Computed values

PBEsol (partly with r²SCAN force constants) + T-matrix and Boltzmann transport run on α-Al2O3, Cd at the Al position, q = -1, defect density 1×10²⁰ cm⁻³, without phonon-carrier scattering (remark: the same calculation in r2SCAN missed its lab check on dopants that give free carriers; the defect's scattering is probably a little low) finished: average inverse phonon lifetime due to defects at 2 THz = 2.3 ns⁻¹, average inverse phonon lifetime due to defects at 3 THz = 110 ns⁻¹, average inverse phonon lifetime due to defects at 4 THz = 290 ns⁻¹, average inverse phonon lifetime due to defects at 6 THz = 83 ns⁻¹, average inverse phonon lifetime due to defects at 8 THz = 100 ns⁻¹, average inverse phonon lifetime due to defects at 12 THz = 160 ns⁻¹
HSE06 (partly with r²SCAN force constants) + T-matrix and Boltzmann transport run on GaInZnO4 (space group R3m), Pt at the In position, ordered cell, defect charge +1, defect density 1e20 cm⁻³, scattering by free carriers not included (remark: the same calculation in r2SCAN missed its lab check on dopants that give free carriers; the defect's scattering is probably a little low; the real, disordered material conducts heat much less well) finished: average inverse phonon lifetime due to defects at 0.5 THz = 0.014 ns⁻¹, average inverse phonon lifetime due to defects at 1 THz = 0.19 ns⁻¹, average inverse phonon lifetime due to defects at 1.5 THz = 0.94 ns⁻¹, average inverse phonon lifetime due to defects at 2 THz = 2.9 ns⁻¹, average inverse phonon lifetime due to defects at 3 THz = 48 ns⁻¹, average inverse phonon lifetime due to defects at 4 THz = 36 ns⁻¹
HSE06 (partly with r²SCAN force constants) + T-matrix and Boltzmann transport run on 4H-SiC (space group P63mc), Ca on Si's site, 4H polytype, quasi-cubic (k) Si site, charge +1, 3 unpaired electrons, no free-carrier scattering, 1e20 defects/cm³ (remark: the same calculation in r2SCAN missed its lab check on dopants that give free carriers; the defect's scattering is probably a little low; leaves out scattering by the defect's spin or reorientation; from a small supercell, whose images affect the defect strongly) finished: average inverse phonon lifetime due to defects at 2 THz = 1.7 ns⁻¹, average inverse phonon lifetime due to defects at 3 THz = 20 ns⁻¹, average inverse phonon lifetime due to defects at 4 THz = 410 ns⁻¹, average inverse phonon lifetime due to defects at 6 THz = 83 ns⁻¹, average inverse phonon lifetime due to defects at 8 THz = 97 ns⁻¹, average inverse phonon lifetime due to defects at 12 THz = 110 ns⁻¹
HSE06 (partly with r²SCAN force constants) + T-matrix and Boltzmann transport run on c-BN, As interstitial, q = +3, defect density 1×10²⁰ cm⁻³, without phonon-carrier scattering (remark: the same calculation in r2SCAN missed its lab check on dopants that give free carriers; the defect's scattering is probably a little low) finished: average inverse phonon lifetime due to defects at 3 THz = 2.0 ns⁻¹, average inverse phonon lifetime due to defects at 4 THz = 7.8 ns⁻¹, average inverse phonon lifetime due to defects at 6 THz = 83 ns⁻¹, average inverse phonon lifetime due to defects at 8 THz = 670 ns⁻¹, average inverse phonon lifetime due to defects at 12 THz = 380 ns⁻¹, average inverse phonon lifetime due to defects at 16 THz = 200 ns⁻¹
HSE06 (partly with r²SCAN force constants) + T-matrix and Boltzmann transport run on periclase (MgO), Ga at the Mg position, q = +1, defect density 1×10²⁰ cm⁻³, without phonon-carrier scattering (remark: the same calculation in r2SCAN missed its lab check on dopants that give free carriers; the defect's scattering is probably a little low) finished: average inverse phonon lifetime due to defects at 2 THz = 0.37 ns⁻¹, average inverse phonon lifetime due to defects at 3 THz = 2.5 ns⁻¹, average inverse phonon lifetime due to defects at 4 THz = 14 ns⁻¹, average inverse phonon lifetime due to defects at 6 THz = 170 ns⁻¹, average inverse phonon lifetime due to defects at 8 THz = 62 ns⁻¹, average inverse phonon lifetime due to defects at 12 THz = 76 ns⁻¹
r²SCAN + T-matrix and Boltzmann transport run on wurtzite AlN (space group P63mc), P at the Al position, off-centre P configuration, q = -2, n_def = 1 × 10^20 cm^-3, phonon–electron scattering omitted (remark: this method missed its lab check on dopants that give free carriers; the defect's scattering is probably a little low) finished: average inverse phonon lifetime due to defects at 2 THz = 7.5 ns⁻¹, average inverse phonon lifetime due to defects at 3 THz = 260 ns⁻¹, average inverse phonon lifetime due to defects at 4 THz = 81 ns⁻¹, average inverse phonon lifetime due to defects at 6 THz = 160 ns⁻¹, average inverse phonon lifetime due to defects at 8 THz = 200 ns⁻¹, average inverse phonon lifetime due to defects at 12 THz = 180 ns⁻¹
r²SCAN + T-matrix and Boltzmann transport run on monoclinic ZrO2, oxygen vacancies, 1×10²⁰ cm⁻³ of +2 charged defects on 4-coordinated O sites, excluding scattering by free electrons and holes (remark: this method missed its lab check on dopants that give free carriers; the defect's scattering is probably a little low; the host's anharmonic force constants fit less well than usual; a lower structure may have been missed; this charge state may not be the stable one) finished: average inverse phonon lifetime due to defects at 1.5 THz = 2.5 ns⁻¹, average inverse phonon lifetime due to defects at 2 THz = 7.9 ns⁻¹, average inverse phonon lifetime due to defects at 3 THz = 88 ns⁻¹, average inverse phonon lifetime due to defects at 4 THz = 130 ns⁻¹, average inverse phonon lifetime due to defects at 6 THz = 140 ns⁻¹, average inverse phonon lifetime due to defects at 8 THz = 140 ns⁻¹
HSE06 (partly with r²SCAN force constants) + T-matrix and Boltzmann transport run on C (space group Fd-3m), Pd on C's site, charge +1, 1 unpaired electron, no free-carrier scattering, 1e20 defects/cm³ (remark: the same calculation in r2SCAN missed its lab check on dopants that give free carriers; leaves out scattering by the defect's spin or reorientation; rough, as its spin state depends on the k-points) finished: average inverse phonon lifetime due to defects at 4 THz = 370 ns⁻¹, average inverse phonon lifetime due to defects at 6 THz = 420 ns⁻¹, average inverse phonon lifetime due to defects at 8 THz = 53 ns⁻¹, average inverse phonon lifetime due to defects at 12 THz = 100 ns⁻¹, average inverse phonon lifetime due to defects at 16 THz = 150 ns⁻¹, average inverse phonon lifetime due to defects at 24 THz = 120 ns⁻¹
PBEsol (partly with r²SCAN force constants) + T-matrix and Boltzmann transport run on diamond-cubic Ge, O at a substitutional site, 1×10²⁰ defects per cm³, -1 charge state, spin 1/2, O relaxed to an interstitial-like position next to its vacated site, excluding scattering by free carriers (remark: the same calculation in r2SCAN missed its lab check on dopants that give free carriers; leaves out scattering by the defect's spin or reorientation; from a small supercell, whose images affect the defect strongly; the host's gap nearly or wholly closes in this functional; rough, as an atom is too loosely held to be harmonic; the force constants are rough; sensitive to a small gap between the defect's levels) finished: average inverse phonon lifetime due to defects at 0.5 THz = 0.69 ns⁻¹, average inverse phonon lifetime due to defects at 1 THz = 24 ns⁻¹, average inverse phonon lifetime due to defects at 1.5 THz = 170 ns⁻¹, average inverse phonon lifetime due to defects at 2 THz = 100 ns⁻¹, average inverse phonon lifetime due to defects at 3 THz = 94 ns⁻¹, average inverse phonon lifetime due to defects at 4 THz = 74 ns⁻¹
r²SCAN + T-matrix and Boltzmann transport run on diamond cubic Si (space group Fd-3m), Pt on Si's site, neutral, 1e20 defects/cm³ (remark: this method missed its lab check; rough, as its electronic state depends on the k-points; rough, as an atom is too loosely held to be harmonic) finished: average inverse phonon lifetime due to defects at 1 THz = 120 ns⁻¹, average inverse phonon lifetime due to defects at 1.5 THz = 49 ns⁻¹, average inverse phonon lifetime due to defects at 2 THz = 120 ns⁻¹, average inverse phonon lifetime due to defects at 3 THz = 310 ns⁻¹, average inverse phonon lifetime due to defects at 4 THz = 140 ns⁻¹, average inverse phonon lifetime due to defects at 6 THz = 130 ns⁻¹
r²SCAN + T-matrix and Boltzmann transport run on cubic BAs, Mg at the B position, q = -1, defect density 1×10²⁰ cm⁻³, without phonon-carrier scattering (remark: this method missed its lab check on dopants that give free carriers) finished: average inverse phonon lifetime due to defects at 1.5 THz = 0.64 ns⁻¹, average inverse phonon lifetime due to defects at 2 THz = 2.5 ns⁻¹, average inverse phonon lifetime due to defects at 3 THz = 92 ns⁻¹, average inverse phonon lifetime due to defects at 4 THz = 110 ns⁻¹, average inverse phonon lifetime due to defects at 6 THz = 79 ns⁻¹, average inverse phonon lifetime due to defects at 8 THz = 57 ns⁻¹
PBEsol (partly with r²SCAN force constants) + T-matrix and Boltzmann transport run on beta-Ga2O3 (space group C2/m), oxygen vacancies, O position with three nearest neighbors, two of them octahedral Ga, defect charge +2, 1E20 defects/cc, scattering by mobile carriers not included (remark: the same calculation in r2SCAN missed its lab check on dopants that give free carriers; the defect's scattering is probably a little low; a lower structure may have been missed; this charge state may not be the stable one) finished: average inverse phonon lifetime due to defects at 1.5 THz = 21 ns⁻¹, average inverse phonon lifetime due to defects at 2 THz = 180 ns⁻¹, average inverse phonon lifetime due to defects at 3 THz = 110 ns⁻¹, average inverse phonon lifetime due to defects at 4 THz = 120 ns⁻¹, average inverse phonon lifetime due to defects at 6 THz = 150 ns⁻¹
r²SCAN + T-matrix and Boltzmann transport run on rutile SnO2, Mg at the Sn position, q = -2, defect density 1×10²⁰ cm⁻³, without phonon-carrier scattering (remark: this method missed its lab check on dopants that give free carriers; the defect's scattering is probably a little low) finished: average inverse phonon lifetime due to defects at 1.5 THz = 0.89 ns⁻¹, average inverse phonon lifetime due to defects at 2 THz = 2.7 ns⁻¹, average inverse phonon lifetime due to defects at 3 THz = 20 ns⁻¹, average inverse phonon lifetime due to defects at 4 THz = 50 ns⁻¹, average inverse phonon lifetime due to defects at 6 THz = 89 ns⁻¹, average inverse phonon lifetime due to defects at 8 THz = 78 ns⁻¹
HSE06 (partly with r²SCAN force constants) + T-matrix and Boltzmann transport run on wurtzite ZnO (space group P63mc), Hf at the Zn position, q = +2, defect density 1×10²⁰ cm⁻³, without phonon-carrier scattering (remark: the same calculation in r2SCAN missed its lab check on dopants that give free carriers; the defect's scattering is probably a little low; the change in the bonds probably reaches beyond the atoms calculated) finished: average inverse phonon lifetime due to defects at 1.5 THz = 92 ns⁻¹, average inverse phonon lifetime due to defects at 2 THz = 54 ns⁻¹, average inverse phonon lifetime due to defects at 3 THz = 59 ns⁻¹, average inverse phonon lifetime due to defects at 4 THz = 53 ns⁻¹